Compound	Space group	Theory	Result
Ba2SbO2SI	P21/m	r²SCAN+rVV10	energy above hull 0.0 meV/atom; cohesive energy 4.72 eV/atom; density 5.21 g/cm³; formation energy with spin-orbit coupling -2.216 eV/atom
RuPtP (ruthenium platinum phosphide)	Pnma	DFT-r2SCAN	resistivity times mean free path along worst axis 16.7 ×10⁻¹⁶ Ω m²
Mn-Pt compound MnPt8	Immm	DFT-r2SCAN	log moment slope with log volume 0.38; hydrostatic bulk modulus 250 GPa
Ni-Cu-Au-Zn compound Ni2Cu2AuZn2	C2/m	DFT-r2SCAN	electrons per atom (filled shells, Ni 3d) 9.0; band centre from the Fermi level (filled shells, Ni 3d) -1.37 eV; electrons per atom (filled shells, Cu 3d) 9.8; band centre from the Fermi level (filled shells, Cu 3d) -3.13 eV; electrons per atom (filled shells, Au 5d) 9.7; band centre from the Fermi level (filled shells, Au 5d) -5.33 eV